Computed values

Rb2UO2Cl4·2H2O in P-1, no. 2 | r²SCAN | square root of the a-axis mean-square displacement of O at 298 K: 0.202 Å | b-axis RMS displacement of O at 298 K: 0.219 Å | 298 K rms displacement ⟨u_c²⟩^(1/2) of oxygen atoms: 0.195 Å | square root of the a-axis mean-square displacement of H at 298 K: 0.308 Å | b-axis RMS displacement of H at 298 K: 0.293 Å | 298 K rms displacement ⟨u_c²⟩^(1/2) of hydrogen atoms: 0.282 Å
GaO5ScSr2 in Ima2, no. 46 | r²SCAN | square root of the a-axis mean-square displacement of Ga at 298 K: 0.062 Å | b-axis RMS displacement of Ga at 298 K: 0.070 Å | 298 K rms displacement ⟨u_c²⟩^(1/2) of gallium atoms: 0.073 Å | square root of the a-axis mean-square displacement of O at 298 K: 0.088 Å | b-axis RMS displacement of O at 298 K: 0.086 Å | 298 K rms displacement ⟨u_c²⟩^(1/2) of oxygen atoms: 0.099 Å
SeTe3W2 in Pm, no. 6 | r2SCAN+rVV10 | square root of the a-axis mean-square displacement of Se at 298 K: 0.088 Å | b-axis RMS displacement of Se at 298 K: 0.079 Å | 298 K rms displacement ⟨u_c²⟩^(1/2) of selenium atoms: 0.090 Å
Ca4SSeTe2 in P2/m, no. 10 | r2SCAN+rVV10 | square root of the a-axis mean-square displacement of Ca at 298 K: 0.101 Å | b-axis RMS displacement of Ca at 298 K: 0.100 Å | 298 K rms displacement ⟨u_c²⟩^(1/2) of calcium atoms: 0.100 Å | square root of the a-axis mean-square displacement of Te at 298 K: 0.094 Å | b-axis RMS displacement of Te at 298 K: 0.094 Å | 298 K rms displacement ⟨u_c²⟩^(1/2) of tellurium atoms: 0.092 Å
CuGeSiP3 in Cm | r²SCAN | square root of the a-axis mean-square displacement of Cu at 298 K: 0.088 Å | b-axis RMS displacement of Cu at 298 K: 0.092 Å | 298 K rms displacement ⟨u_c²⟩^(1/2) of copper atoms: 0.089 Å | square root of the a-axis mean-square displacement of Ge at 298 K: 0.077 Å | b-axis RMS displacement of Ge at 298 K: 0.078 Å | 298 K rms displacement ⟨u_c²⟩^(1/2) of germanium atoms: 0.077 Å
BiCo2BP2O10 in P21/m | r2SCAN+U | square root of the a-axis mean-square displacement of B at 298 K: 0.069 Å | b-axis RMS displacement of B at 298 K: 0.072 Å | 298 K rms displacement ⟨u_c²⟩^(1/2) of boron atoms: 0.071 Å | square root of the a-axis mean-square displacement of P at 298 K: 0.066 Å | b-axis RMS displacement of P at 298 K: 0.059 Å | 298 K rms displacement ⟨u_c²⟩^(1/2) of phosphorus atoms: 0.063 Å
stannite-type Ag2S4SnZn | r²SCAN | 298 K rms displacement ⟨u_c²⟩^(1/2) of sulfur atoms: 0.116 Å | rms thermal displacement of S atoms normal to the c axis at 298 K: 0.125 Å
Tl2TeS3 in Pnma | r2SCAN+rVV10 | square root of the a-axis mean-square displacement of Tl at 298 K: 0.165 Å | b-axis RMS displacement of Tl at 298 K: 0.158 Å | 298 K rms displacement ⟨u_c²⟩^(1/2) of thallium atoms: 0.164 Å | square root of the a-axis mean-square displacement of Te at 298 K: 0.120 Å | b-axis RMS displacement of Te at 298 K: 0.120 Å | 298 K rms displacement ⟨u_c²⟩^(1/2) of tellurium atoms: 0.134 Å
BiInTa2O8 in P-1 | r²SCAN | square root of the a-axis mean-square displacement of Ta at 298 K: 0.058 Å | b-axis RMS displacement of Ta at 298 K: 0.061 Å | 298 K rms displacement ⟨u_c²⟩^(1/2) of tantalum atoms: 0.059 Å | square root of the a-axis mean-square displacement of O at 298 K: 0.080 Å | b-axis RMS displacement of O at 298 K: 0.082 Å | 298 K rms displacement ⟨u_c²⟩^(1/2) of oxygen atoms: 0.084 Å
Y3CrS6 in Pnnm | r²SCAN | square root of the a-axis mean-square displacement of S at 298 K: 0.081 Å | b-axis RMS displacement of S at 298 K: 0.079 Å | 298 K rms displacement ⟨u_c²⟩^(1/2) of sulfur atoms: 0.077 Å
Cu2S4SnZn in P-42c, no. 112 | r²SCAN | 298 K rms displacement ⟨u_c²⟩^(1/2) of sulfur atoms: 0.096 Å | rms thermal displacement of S atoms normal to the c axis at 298 K: 0.094 Å
rhombohedral Cr2S3 | r²SCAN | 298 K rms displacement ⟨u_c²⟩^(1/2) of chromium atoms: 0.074 Å | rms thermal displacement of Cr atoms normal to the c axis at 298 K: 0.072 Å | 298 K rms displacement ⟨u_c²⟩^(1/2) of sulfur atoms: 0.080 Å | rms thermal displacement of S atoms normal to the c axis at 298 K: 0.074 Å
AlCu in C2/m, no. 12 | r²SCAN | square root of the a-axis mean-square displacement of Cu at 298 K: 0.088 Å | b-axis RMS displacement of Cu at 298 K: 0.090 Å | 298 K rms displacement ⟨u_c²⟩^(1/2) of copper atoms: 0.085 Å | square root of the a-axis mean-square displacement of Al at 298 K: 0.083 Å | b-axis RMS displacement of Al at 298 K: 0.077 Å | 298 K rms displacement ⟨u_c²⟩^(1/2) of aluminum atoms: 0.082 Å
Cu4Si4Y3 in Immm, no. 71 | r²SCAN | square root of the a-axis mean-square displacement of Si at 298 K: 0.069 Å | b-axis RMS displacement of Si at 298 K: 0.081 Å | 298 K rms displacement ⟨u_c²⟩^(1/2) of silicon atoms: 0.072 Å
Na2Ge3P3 in C2/m | r²SCAN | square root of the a-axis mean-square displacement of P at 298 K: 0.115 Å | b-axis RMS displacement of P at 298 K: 0.094 Å | 298 K rms displacement ⟨u_c²⟩^(1/2) of phosphorus atoms: 0.110 Å
Zn2VN3 in Cmc21 | r²SCAN | square root of the a-axis mean-square displacement of N at 298 K: 0.073 Å | b-axis RMS displacement of N at 298 K: 0.073 Å | 298 K rms displacement ⟨u_c²⟩^(1/2) of nitrogen atoms: 0.076 Å
Ti2Pt2InSb in I-42d | r²SCAN | 298 K rms displacement ⟨u_c²⟩^(1/2) of antimony atoms: 0.069 Å | rms thermal displacement of Sb atoms normal to the c axis at 298 K: 0.068 Å
Pt2Si in I4/mmm | r²SCAN | 298 K rms displacement ⟨u_c²⟩^(1/2) of platinum atoms: 0.074 Å | rms thermal displacement of Pt atoms normal to the c axis at 298 K: 0.061 Å | 298 K rms displacement ⟨u_c²⟩^(1/2) of silicon atoms: 0.071 Å | rms thermal displacement of Si atoms normal to the c axis at 298 K: 0.072 Å
CaGe2NiO6 in C2/c, no. 15 | r2SCAN+U | square root of the a-axis mean-square displacement of Ca at 298 K: 0.091 Å | b-axis RMS displacement of Ca at 298 K: 0.079 Å | 298 K rms displacement ⟨u_c²⟩^(1/2) of calcium atoms: 0.082 Å | square root of the a-axis mean-square displacement of Ni at 298 K: 0.070 Å | b-axis RMS displacement of Ni at 298 K: 0.072 Å | 298 K rms displacement ⟨u_c²⟩^(1/2) of nickel atoms: 0.068 Å
AlLaO3 in Cmcm, no. 63 | r²SCAN | square root of the a-axis mean-square displacement of La at 298 K: 0.071 Å | b-axis RMS displacement of La at 298 K: 0.070 Å | 298 K rms displacement ⟨u_c²⟩^(1/2) of lanthanum atoms: 0.069 Å | square root of the a-axis mean-square displacement of Al at 298 K: 0.072 Å | b-axis RMS displacement of Al at 298 K: 0.071 Å | 298 K rms displacement ⟨u_c²⟩^(1/2) of aluminum atoms: 0.062 Å
orthorhombic CoGeMn | r²SCAN | square root of the a-axis mean-square displacement of Ge at 298 K: 0.078 Å | b-axis RMS displacement of Ge at 298 K: 0.067 Å | 298 K rms displacement ⟨u_c²⟩^(1/2) of germanium atoms: 0.076 Å
In6MgO12W in P-1, no. 2 | r2SCAN+U | square root of the a-axis mean-square displacement of Mg at 298 K: 0.070 Å | b-axis RMS displacement of Mg at 298 K: 0.073 Å | 298 K rms displacement ⟨u_c²⟩^(1/2) of magnesium atoms: 0.072 Å | square root of the a-axis mean-square displacement of In at 298 K: 0.066 Å | b-axis RMS displacement of In at 298 K: 0.066 Å | 298 K rms displacement ⟨u_c²⟩^(1/2) of indium atoms: 0.065 Å
LiSr4Si4N8F in P4nc | r²SCAN | 298 K rms displacement ⟨u_c²⟩^(1/2) of lithium atoms: 0.140 Å | rms thermal displacement of Li atoms normal to the c axis at 298 K: 0.082 Å | 298 K rms displacement ⟨u_c²⟩^(1/2) of strontium atoms: 0.080 Å | rms thermal displacement of Sr atoms normal to the c axis at 298 K: 0.076 Å | 298 K rms displacement ⟨u_c²⟩^(1/2) of silicon atoms: 0.053 Å | rms thermal displacement of Si atoms normal to the c axis at 298 K: 0.054 Å
Ba6Cl2HN3 in P-3m1, no. 164 | r2SCAN+rVV10 | 298 K rms displacement ⟨u_c²⟩^(1/2) of chlorine atoms: 0.113 Å | rms thermal displacement of Cl atoms normal to the c axis at 298 K: 0.135 Å